First-principles data

GaMe3 adsorbed on Pt(111), with a quarter layer of O in fcc hollows (2×2) (coverage 0.94 per nm², intact) was studied in r2SCAN+rVV10 (remark: at best metastable, as a reacted form is lower in r2SCAN+rVV10), where its shortest adsorbate–surface Ga–O distance equals 2.12 Å, its largest Δd(Ga-C) on adsorption equals 0.050 Å and its largest Δd(C-H) on adsorption equals 0.030 Å.